DFT results

the reaction Si2H6* → 2 SiH3* on Si-terminated TaSi2(10-12) precovered with 11.8 Si per nm², 1.53 nm² cell; rev-vdW-DF2; Si-Si distance in the transition state (breaking bond) 2.58 Å; magnitude of the transition state's imaginary frequency (rigid slab) 171 cm-1; net Bader charge on the adsorbate in the transition state 0.01 e; zero-point correction to the forward barrier -0.05 eV